Computed values

A substitutional P impurity at the Si site adjacent to a substitutional B impurity at the C site in 4H-SiC (4H polytype, charge +1, spin 1/2, on the quasi-cubic site of C and the quasi-cubic site of Si, about C1 symmetry, nucleus: Si with 3 C at 1.88 to 1.90 Å and 1 B at 1.95 Å, 1.95 Å from the atom with the most spin) was studied in HSE06, where its net spin on the atom (in its Voronoi cell) equals 0.001 electrons, its net s spin on the atom (in its PAW sphere) equals -0.002 electrons, its net p spin on the atom (in its PAW sphere) equals -0.005 electrons and its net d spin on the atom (in its PAW sphere) equals 0.006 electrons. A substitutional Ta impurity at the Hf site adjacent to a substitutional Al impurity at the Hf site in m-HfO2 (charge +1, spin 1/2, about C1 symmetry, nucleus: Ta with 7 O at 1.95 to 2.24 Å, part of the defect, 4.04 Å from the atom with the most spin) was studied in DD-PBE0 on HSE06 geometries (remark: a lower, rearranged state exists), where its net spin on the atom (in its Voronoi cell) equals 0.000 electrons. Within r2SCAN on HSE06 geometries, the N vacancy adjacent to a substitutional S impurity at the N site in 2H-AlN (charge -1, spin 1/2, about C1 symmetry, nucleus: S with 4 Al at 2.21 to 2.33 Å, part of the defect, 3.46 Å from the atom with the most spin) is found to have a net spin on the atom (in its Voronoi cell) of 0.015 electrons. Within PBEsol on HSE06 geometries, a native O interstitial adjacent to a substitutional Zr impurity at the Si site in alpha-quartz SiO2 [P3221] (charge -1, spin 1/2, about C1 symmetry, nucleus: Si with 4 O at 1.59 to 1.63 Å, 2.92 Å from the atom with the most spin) is found to have a net spin on the atom (in its Voronoi cell) of 0.000 electrons.